Calculated properties

## ordered ZnS$_{0.75}$Se$_{0.25}$ (P$\bar{4}$m2)
DFT-PBEsol results
computed energy band gap: 1.77 eV

## SrP (C2/m)
DFT-HSE06 results
computed energy band gap: 0.00 eV

## AuIrS$_{4}$ (P2/m)
DFT-HSE06 results
computed energy band gap: 1.13 eV

## C$_{5}$H$_{5}$BrClN (Pca2$_{1}$), P = 0.5 GPa
HSE06+D3(BJ) results
computed energy band gap: 4.05 eV

## Ni$_{2}$Pd$_{2}$TiZr$_{2}$As$_{4}$ (Pm), under biaxial strain of +1.5% in the (001) plane
DFT-HSE06 results
computed energy band gap: 0.00 eV

## Hg$_{2}$Pb$_{3}$S$_{5}$ (I4/mmm)
AM05 results
remark: doubtful: the gap is so narrow that the bands may be crossed or inverted
computed energy band gap: 0.12 eV

## GaRu$_{2}$V (Pm$\bar{3}$m)
BLYP results
computed energy band gap: 0.00 eV

## Ti$_{3}$Sb$_{4}$ (I4/mmm)
DFT-PBEsol results
computed energy band gap: 0.00 eV